First-principles data

r2SCAN+D3(BJ)-ATM run on Ba2LaAsO6 (C2/m) finished: formation energy from the elements = -2.81 eV per atom
MACE-MPA-0 (machine-learned potential) run on cubic Ni7Ge (nickel germanide) (Fm-3m) finished: formation energy from the elements = -0.12 eV per atom